Calculated properties

| Crystal | Symmetry | Case | Method | Remark | Result |
|---|---|---|---|---|---|
| In5GaP3As3 | Pm | neutral V(In) defect (site 2 of 5), supercell of 24 atoms | DFT (r2SCAN) | - | average displacement of first-nearest-neighbor atoms away from the defect site -0.238 Å; maximum change in position of a host atom 0.327 Å |
| PtAgF4 | Fmmm | Ir(Pt) defect, sublattice concentration 1/4 | HISS | doubtful: it relaxed to a cell whose proportions differ from the given one's by over 8% | N(E) within ~0.4 eV of E_F 0.000 states/eV per atom; M_tot per cell 5 μ_B; highest spin moment of any atom 1.297 μ_B |
| Ti5S4 | I4/m | - | DFT-PBEsol | - | formation enthalpy -1.40 eV/atom |
| LaRh6Se8 | R-3 | N(Se) defect (3-fold site), sublattice concentration 1/16 | optB88-vdW | doubtful: it includes the strain energy of another functional's geometry | energy of substitution 1.14 eV |
| La6Sb2AsTe3 | P-1 | neutral As(Sb) defect, 36-atom simulation cell, with respect to the elemental phases | DFT-PBEsol | - | formation energy -0.62 eV |
| Pt2AuGa2 | P4/mbm | - | DFT-PBEsol | - | N(E) within ~0.2 eV of E_F 0.247 states/eV per atom |
| PdCuSn4 | Fmmm | Ag(Cu) defect, sublattice concentration 1/4 | optPBE-vdW | - | N(E) within ~0.4 eV of E_F 0.413 states/eV per atom |
| dicalcium silicate (Ca2SiO4) | C2/c | (001) surface, film thickness 5.9 Å | DFT-PBEsol | - | γ_surf 0.68 J/m² |
| CoPt5 | P-62m | Au(Pt) defect (next to 2 Co and 10 Pt), sublattice concentration 1/30 | optPBE-vdW | - | N(E) within ~0.4 eV of E_F 1.462 states/eV per atom; spin polarisation near the Fermi level -35.49 %; highest spin moment of any atom 2.084 μ_B |
| ZnInPS | R3m | - | DFT (LDA) | doubtful: it includes the strain energy of another functional's geometry | formation enthalpy -0.50 eV/atom |
| strontium orthogermanate (Sr2GeO4) | P21/c | - | AM05 | doubtful: it includes the strain energy of another functional's geometry | formation enthalpy -2.50 eV/atom |
| dinickel germanide (Ni2Ge) | P63/mmc | Sb(Ge) defect, sublattice concentration 1/12 | rVV10 | - | N(E) within ~0.4 eV of E_F 0.638 states/eV per atom |
| Ba2IrO4 | P4/mmm | - | DFT (LDA) | not the ground state; doubtful: the moment doesn't fit the electron count, so bands are partly filled on this k-mesh | theoretical occupied-unoccupied gap 0.000 eV |
| LaRhPdSbAs | P4/nmm | neutral V(Rh) defect, 30-atom simulation cell, with respect to the elemental phases | DFT (r2SCAN) | - | formation energy 1.48 eV |
| U2N2Te | P-3m1 | neutral V(N) defect, supercell of 30 atoms | rVV10 | - | N(E) within ~0.4 eV of E_F 1.683 states/eV per atom; spin polarisation near the Fermi level 81.82 %; M_tot per cell 25.32 μ_B; highest spin moment of any atom 1.749 μ_B |
| ScPt2Zn2Ga2 | R-3m | neutral Ga-on-Pt antisite, 28-atom cell, from the pure elements | DFT (r2SCAN) | - | formation energy 1.37 eV |
| InGa6P2As5 | Cm | neutral V(As) defect (site 4 of 5), 42-atom simulation cell, with respect to the elemental phases | DFT (LDA) | doubtful: it includes the strain energy of another functional's geometry | formation energy 3.49 eV |
| InGa2BNP3 | P1 | - | DFT-PBEsol | - | average electron effective mass 0.25 m₀ |
| zinc silicate (Zn2SiO4) | I-42d | - | DD-PBE0 | - | median photon energy of the optical transitions 14.36 eV |
| Zr6PdTe2 | P-62m | - | PET-MAD-S 1.6 (machine-learned potential) | - | formation enthalpy -0.68 eV/atom |
| NaCaIrH6 | F-43m | neutral V(Ir) defect, supercell of 72 atoms | DFT (r2SCAN) | doubtful: the moment doesn't fit the electron count, so bands are partly filled on this k-mesh | M_tot per cell 0.852 μ_B; highest spin moment of any atom 0.031 μ_B |
| Cd5S2Te3(100) surface | Imm2 | film thickness 4.4 Å | HISS | - | conduction band minimum below the vacuum level 3.23 eV |
| calcium selenate (CaSeO4) | Cmce | N(O) defect (site 1 of 3), sublattice concentration 1/16 | DFT (r2SCAN) | - | M_tot per cell 1 μ_B; highest spin moment of any atom 0.629 μ_B |
| Mg2Cd2SeTe3 | C2 | - | DFT (r2SCAN) | - | cell length a 9.040 Å; unit-cell parameter b 12.79 Å; lattice constant c 9.035 Å |